ordered Zn0.5Cd0.5Te in Pmn21, #31; B3PW91 (remark: doubtful: it includes the strain energy of another functional's geometry); excess enthalpy over a mechanical mixture of P42/mnm ZnTe and P42/mnm CdTe: 19.53 meV atom⁻¹